{"formula": "Rb₂VBr₅ (rubidium vanadium bromide)", "sg": "No. 107", "xc": "mBEEF", "net magnetic moment μ [Bohr magnetons per atom]": 0.25}